Sr2Bi3 (Pnna) by SCAN+rVV10 -> DOS near E_F (about ±0.4 eV) 0.350 states/eV per atom
Y2Ir3PtSi4 (P-4m2), neutral V_Y center, supercell of 30 atoms by r²SCAN -> DOS near E_F (about ±0.4 eV) 0.458 states/eV per atom
W2Ru2CuNi3 (Fmmm) by HSE06 -> DOS near E_F (about ±0.4 eV) 0.521 states/eV per atom, isotropic shear modulus μ (Hill approximation) 115.2 GPa, polycrystalline Young's modulus (Hill) 303.6 GPa, energy of mixing ΔE_mix (reference states: WRuNi2 and WRuCu2, both in space group P4/mmm) 14.55 meV per atom, ν_VRH 0.318, longitudinal wave velocity of the polycrystalline aggregate 5.680 km s⁻¹
Zr2FeAl3 (P63/mmc), Ni_Al center, substituted fraction x = 1/18 by GAM (remark: not the ground state) -> DOS near E_F (about ±0.4 eV) 0.948 states/eV per atom, spin polarization near the Fermi level -8.88 %, net μ_spin per cell 10.96 μ_B, largest local spin magnetic moment μ_spin 2.246 μ_B
Zr2Ta2MoC5 (Cm) by HSE06 -> DOS near E_F (about ±0.4 eV) 0.231 states/eV per atom
Ca2PtPd3Al4 (P-4m2), neutral C_i center, supercell of 30 atoms by GGA-PBEsol -> DOS near E_F (about ±0.4 eV) 0.449 states/eV per atom
Ta6Mo2W3Co (Immm) by mTASK -> DOS near E_F (about ±0.4 eV) 0.559 states/eV per atom
Zr4NiP (P4/mcc), Pt_Ni center, doped with 25% platinum by r2SCAN+rVV10+SOC -> DOS near E_F (about ±0.4 eV) 0.825 states/eV per atom